Simulation summary

- Ba3NAs [Pm-3m], -0.5% uniaxial strain along [111]: PET-OMat-S (machine-learned potential) energy relative to the unstrained cell 0.149 meV/atom, uniaxial stress, positive in tension -0.292 GPa
- SnGeC14 [P-4m2], at 8 GPa: GFN1-xTB (tight binding) calculated smallest direct gap 3.733 eV
- Mo3WS3Se5 [P3m1], -2.4% biaxial strain in the (0001) plane: GFN1-xTB (tight binding) (remark: doubtful: it relaxed to a cell whose proportions differ from the given one's by over 8%) hole mass (harmonic mean over directions) 0.961 m_e, energy relative to the unstrained cell 12.53 meV/atom, mean in-plane stress, positive in tension -4.611 GPa
- Au2CoRh [C2/m]: SevenNet-l3i5 (machine-learned potential) (remark: without LO-TO splitting) highest zone-center phonon 213 cm-1
- lacunar spinel AlMo4S8 [F-43m], at 4.5 GPa: r2SCAN magnetic moment 0.08 μB/atom
- baddeleyite-type titanium(IV) oxide, at 12 GPa: PBEsol lattice constant a 4.663 Å, lattice constant b 4.839 Å, lattice constant c 4.849 Å, density 4.913 g/cm³, mean distance to the nearest neighbour 1.908 Å, shortest distance from Ti to its first shell of neighbours 1.873 Å [expt.: TiO2 (akaogiite, P21/c) at ambient pressure: density 4.72 g/cm³]
- HfSi7C8 [P3m1]: AM05 calculated smallest direct gap 1.229 eV
- SnSi5C6 [Pm]: PBE (remark: doubtful: it includes the strain energy of another functional's geometry) formation energy 0.00 eV/atom